Calculated properties

Compound	Space group	Case	Functional	Remark	Result	measured
pyromorphite (lead chlorophosphate)	-	-	r2SCAN shifted to the HSE06 gap+SOC	-	n$_{o}$(589 nm) 2.09; refractive index n$_{c}$ at 589 nm 2.10	refractive index 2.058 (pyromorphite, at 589 nm, in the basal plane, natural mineral), refractive index 2.048 (pyromorphite, at 589 nm, along c, natural mineral)
PuHgCsSe$_{3}$	Cmcm, No. 63	-	r2SCAN+rVV10	-	conduction-band effective mass along c 2.1 m₀; electron effective mass along the a axis 7.0 m₀	-
Pt$_{2}$Nd	Fd$\bar{3}$m, No. 227	-	DFT-r2SCAN	-	modulus of rigidity (G) 74.6 GPa; elastic modulus 195 GPa; Poisson's ratio 0.31; crystallographic density D$_{x}$ 15.2 g/cm3; bulk modulus under hydrostatic loading 168 GPa; universal anisotropy index A^U 0.19	-
Bi$_{6}$IrCo	C2/m, No. 12	-	r2SCAN+rVV10	-	energy above hull (E$_{hull}$) 65 meV per atom; cohesive energy 3.44 eV per atom; density of states at the Fermi energy 0.04 per eV per atom; crystallographic density D$_{x}$ 11.45 g/cm3; SOC-corrected formation energy 0.099 eV per atom	-
C$_{16}$H$_{8}$F$_{4}$I$_{2}$N$_{2}$O$_{2}$	P$\bar{1}$, No. 2	-	r2SCAN+rVV10	-	electron effective mass m* 1.90 m₀	-
BeP	C2/m, No. 12	-	DFT-r2SCAN	-	splitting of the top two valence bands 0.44 eV	-
Na$_{2}$SHBr	P2$_{1}$/m, No. 11	-	r2SCAN+SOC	-	spin-orbit-induced spin splitting in the valence band 0.00 meV; valence-band spin-splitting strength α$_{v}$ 0.00 eV Å; conduction band spin-splitting energy 0.00 meV; spin-splitting parameter α of the conduction band 0.00 eV Å	-
Au$_{2}$Cs$_{3}$I$_{7}$	I4/mmm, No. 139	-	r2SCAN+rVV10	-	imaginary part of the interband dielectric function at 3 eV 1.8; imaginary part of the interband dielectric function at 5 eV 1.8	-
PtRhLaP	P4/nmm, No. 129	-	DFT-r2SCAN	-	ħω_p 3.50 eV; r.m.s. Fermi speed 4.00 ×10⁵ m/s; ρλ 19.7 ×10⁻¹⁶ Ω m²; minimum plasma energy ħω_p 3.48 eV; largest intraband plasma frequency 3.54 eV; ρ × λ (best axis) 18.1 ×10⁻¹⁶ Ω m²	-
BiSc$_{5}$	Cmmm, No. 65	-	DFT-r2SCAN	-	average interband dielectric loss factor ε″ over the 800–2500 nm band 32	-
Tl3RuBr7	P1	-	r2SCAN+rVV10	-	electron effective mass m* 2.10 m₀	-
ZnCuMg$_{6}$	I4/mmm, No. 139	-	DFT-r2SCAN	-	imaginary part of the interband dielectric function at 3 eV 3.2; imaginary part of the interband dielectric function at 5 eV 1.2	-
Zn$_{3}$Pd$_{2}$Hf	P6/mmm, No. 191	-	DFT-r2SCAN	-	Pd quadrupolar coupling constant C$_{Q}$ (absolute value) 16.9 MHz; highest pure quadrupole resonance frequency of palladium 5.08 MHz; V$_{zz}$ at the Zn nucleus 5.69 ×10²¹ V/m²; Zn quadrupolar asymmetry parameter η$_{Q}$ 0.80; Zn quadrupolar coupling constant C$_{Q}$ (absolute value) 16.8 MHz; highest pure quadrupole resonance frequency of zinc 4.58 MHz	-
C$_{11}$H$_{8}$FN$_{3}$O	Pc, No. 7	-	r2SCAN+rVV10	-	number of 2p electrons per carbon atom in filled states 2.5; occupied C 2p band centre relative to the VBM -5.20 eV; number of 1s electrons per hydrogen atom in filled states 0.6; occupied H 1s band centre relative to the VBM -6.22 eV; number of 2p electrons per oxygen atom in filled states 4.6; occupied O 2p band centre relative to the VBM -3.44 eV	-
Ge3As2P	C2/m	-	DFT-HSE06	-	calculated VBM–CBM gap 1.16 eV	-
Zn$_{2}$Cu$_{3}$La	Cmmm, No. 65	-	DFT-r2SCAN	-	ε$_{1}$ at 633 nm -11; imaginary part of the dielectric constant at a wavelength of 633 nm 9.3	-
Zr9Mo4Ru	P63/mmc	99Ru Mössbauer spectrum	DFT-r2SCAN	-	Ru Mössbauer isomer shift with respect to ruthenium metal 0.45 mm/s; Mössbauer quadrupole coupling of ruthenium 0.79 mm/s; V$_{zz}$ at the Ru nucleus 10.3 ×10²¹ V/m²; Ru quadrupolar asymmetry parameter η$_{Q}$ 0.00	-
AlZn$_{10}$Ca$_{2}$	Pnnm, No. 58	-	DFT-r2SCAN	-	product of resistivity and electron mean free path along the least favourable axis 25.1 ×10⁻¹⁶ Ω m²	-
Rh$_{2}$BaB$_{2}$	I4/mmm, No. 139	-	DFT-r2SCAN	-	stiffness coefficient c$_{11}$ 238 GPa; stiffness coefficient c$_{12}$ 96.4 GPa; stiffness coefficient c$_{13}$ 38.3 GPa; stiffness coefficient c$_{33}$ 127 GPa; stiffness coefficient c$_{44}$ 26.6 GPa; stiffness coefficient c$_{66}$ 126 GPa	-
Rh$_{3}$La$_{3}$Te$_{4}$	I$\bar{4}$3d, No. 220	-	DFT-r2SCAN	-	reflectivity at 450 nm 35 %; reflectivity at 550 nm 34 %; reflectivity at 633 nm 45 %; reflectivity at 650 nm 44 %	-
PaLa$_{3}$Cs$_{4}$S$_{8}$	R$\bar{3}$m, No. 166	-	r2SCAN+rVV10	-	number of 5f electrons per protactinium atom in filled states 1.9; band center ε_5f − E$_{F}$ of occupied Pa states -1.57 eV; number of 3p electrons per sulfur atom in filled states 4.8; band center ε_3p − E$_{F}$ of occupied S states -3.97 eV	-
CuZr$_{4}$Ge	I422, No. 97	-	DFT-r2SCAN	-	avg. Bader vol. (Zr) 19.1 Å3; avg. Bader vol. (Cu) 18.8 Å3; avg. Bader vol. (Ge) 22.8 Å3	-
WK$_{2}$OCl$_{5}$	I4mm, No. 107	-	r2SCAN+U+rVV10	-	number of 3p electrons per chlorine atom in filled states 5.5; occupied Cl 3p band centre relative to the VBM -2.19 eV	-
Au5Zn6Ga	Cmmm	-	DFT-r2SCAN	-	avg. Bader vol. (Au) 20.2 Å3; avg. Bader vol. (Zn) 11.8 Å3; avg. Bader vol. (Ga) 16.0 Å3	-
SnZn$_{3}$Sr$_{2}$	Fmmm, No. 69	-	DFT-r2SCAN	-	ε$_{1}$ at 633 nm -9.4; imaginary part of the dielectric constant at a wavelength of 633 nm 12	-
AlGa$_{2}$Cu$_{9}$	P4/mmm, No. 123	-	DFT-r2SCAN	metallic, and in good metals electrons carry most of the heat	K/μ 3.29; speed of sound (longitudinal) 5.00 km/s; shear-wave speed c$_{s}$ 2.33 km/s; v$_{m}$ 2.62 km/s; Debye temperature T$_{D}$ 340 K; glass limit of κ$_{lat}$ 1.0 W m-1 K-1	-
MgPdPt3	P21/m	-	DFT-r2SCAN	-	product of resistivity and electron mean free path along the least favourable axis 19.9 ×10⁻¹⁶ Ω m²	-
Ru$_{2}$Y$_{5}$O$_{12}$	C2/m, No. 12	-	DFT-r2SCAN	-	avg. Bader vol. (Y) 12.5 Å3; avg. Bader vol. (Ru) 9.9 Å3; avg. Bader vol. (O) 13.7 Å3	-
CaCuAgGa2	I-4m2	-	DFT-r2SCAN	-	imaginary part of the interband dielectric function at 3 eV 5.5; imaginary part of the interband dielectric function at 5 eV 6.4	-
ZnHfMg$_{14}$	P$\bar{6}$m2, No. 187	-	DFT-r2SCAN	-	energy width ΔE of the hyperbolic window 0.00 eV; average interband dielectric loss factor ε″ over the 800–2500 nm band 81	-
C$_{12}$H$_{10}$BrNO	P$\bar{1}$, No. 2	-	r2SCAN+rVV10	-	modulus of rigidity (G) 4.5 GPa; elastic modulus 11.9 GPa; Poisson's ratio 0.34; crystallographic density D$_{x}$ 1.68 g/cm3; bulk modulus under hydrostatic loading 11.0 GPa; universal anisotropy index A^U 2.9	-
Ga12PtTb4	Im-3m, No. 229	-	DFT-r2SCAN	-	modulus of rigidity (G) 62.8 GPa; elastic modulus 153 GPa; Poisson's ratio 0.22; crystallographic density D$_{x}$ 8.80 g/cm3; bulk modulus under hydrostatic loading 90.0 GPa; universal anisotropy index A^U 0.00	-